First-principles data

* Pb2ZrTiO6 in R3: r²SCAN with the gap of HSE06, with independent particles 532 nm k value of the film 0.00, thin-film refractive index (n) at λ = 532 nm 2.51
* Ta2As4O11 in P-1: r²SCAN with the gap of HSE06, with independent particles 532 nm k value of the film 0.00, thin-film refractive index (n) at λ = 532 nm 2.10
* CaBi4O9 in Cmc21: r²SCAN with the gap of HSE06, with independent particles 532 nm k value of the film 0.24, thin-film refractive index (n) at λ = 532 nm 2.71
* YBiO3 in R3c: r²SCAN with the gap of HSE06, with independent particles 532 nm k value of the film 0.00, thin-film refractive index (n) at λ = 532 nm 2.27
* LiNbO3-type ZnSnO3 in R3c: r²SCAN with the gap of HSE06, with independent particles 532 nm k value of the film 0.00, thin-film refractive index (n) at λ = 532 nm 2.03
* BaZn7O8 in P3m1: r²SCAN with the gap of HSE06, with independent particles 532 nm k value of the film 0.00, thin-film refractive index (n) at λ = 532 nm 2.11
* MgGa2GeN4 in Pmn2_1: r²SCAN with the gap of HSE06, with independent particles 532 nm k value of the film 0.00, thin-film refractive index (n) at λ = 532 nm 2.23
* Bi4Ta2O11 in P-1: r²SCAN with the gap of HSE06, with independent particles 532 nm k value of the film 0.00, thin-film refractive index (n) at λ = 532 nm 2.42